{"formula": "tetragonal GdZrCu4Si4", "sg": "#123", "case": "N interstitial (N_i)", "xc": "r2SCAN", "interstitial nitrogen binding energy [eV]": 0.12, "volume change on inserting one N atom [Å³]": 8.0, "difference in total cell magnetic moment (with minus without one interstitial N atom) [μ_B]": 0.00}
{"formula": "hexagonal Ta4GaC3", "sg": "#194", "case": "N interstitial (N_i)", "xc": "r2SCAN", "interstitial nitrogen binding energy [eV]": 0.51, "volume change on inserting one N atom [Å³]": 3.2, "difference in total cell magnetic moment (with minus without one interstitial N atom) [μ_B]": 0.00}
{"formula": "inverse spinel MgGa2O4", "sg": "#74", "case": "N interstitial (N_i)", "xc": "r2SCAN", "interstitial nitrogen binding energy [eV]": -5.01, "volume change on inserting one N atom [Å³]": 11.0, "difference in total cell magnetic moment (with minus without one interstitial N atom) [μ_B]": 1}
{"formula": "Ti5TaC3", "sg": "C2/m", "case": "interstitial N", "xc": "r2SCAN", "interstitial nitrogen binding energy [eV]": 2.90, "volume change on inserting one N atom [Å³]": 1.0, "difference in total cell magnetic moment (with minus without one interstitial N atom) [μ_B]": 0.00}